Computed values

carbon diselenide (CSe2) in Pa-3, under 1 GPa by DFT (LDA) -> H − H(R-3c) 1.350 meV per atom